Computed values

Crystal & Symmetry & System & Functional & Result \\
\hline
CdI2-type hafnium disulphide & - & nanosheet, 1 monolayer & HSE06@PBE & theoretical smallest direct gap 3.161 eV \\
Cu₂PBr & R3m & - & PET-MAD-S 1.6 (machine-learned potential) & E_form -0.06 eV/atom \\